Ag15Cd8InSi8Se24S8 [P1]
functional: HSEsol
magnetization M: 0.00 Bohr magnetons per atom